Crystal	System	Theory	Result
gaseous TaMeCl3	name: trichloro(methyl)tantalum	ωB97M-V without VV10//ωB97X-D3(BJ)	dipole moment 1.21 D
gaseous TiCl3(NC4H8)	NC4H8: pyrrolidino	PBE0-D3(BJ)	dipole moment 4.66 D; HOMO energy -7.41 eV; computed HOMO-LUMO gap 4.67 eV; zero-point energy 324.4 kJ/mol; standard entropy at 298 K 459 J/(mol K); harmonic wavenumber of the strongest infrared band 481 cm-1